First-principles data

Calculations on the reaction RuO(cymene)* → Ru(cymene)* + O* on Ru(10-15) precovered with 8.9 O per nm² (1.69 nm² cell, cymene: p-cymene) with RPBE//rev-vdW-DF2 (remark: the layer rearranges into a higher form than its reference, and a lower one may exist; the layer has a lower arrangement that the search missed; the search may have missed a lower arrangement of the layer; the top lies below the separated reactants or products) yield an activation barrier relative to the adsorbed reactant of -0.13 eV.